DFT results

Crystal; Space group; Case; Method; Remark; Result
Q³ α-cristobalite SiO2(101) surface (4.9 SiOH nm⁻²); -; "band of the bend of OH bonded to Si (the higher in wavenumber of 2 such; one mode per cell) at the reacting site before the step O-SiH2I* + H2O → O-SiH2(OH)* + HI (earlier: SiH2I2 binds at O-H and loses I as HI), 1.6 nm² surface cell"; r2SCAN+rVV10; such values missed their lab check in r2SCAN+rVV10; "harm. freq. 913 cm⁻¹; ν̃_harm with H replaced by ²H 659 cm⁻¹"
diamond cubic Si; Fd-3m; carbon-vacancy complex, charge -2, C1 but nearly Cs symmetry, local vibrational mode: the highest of 2; HSE06 at r2SCAN's lattice; the ground state's spin is unsure; harmonic frequency calculated in the 64-atom host supercell with one k-point 788 cm⁻¹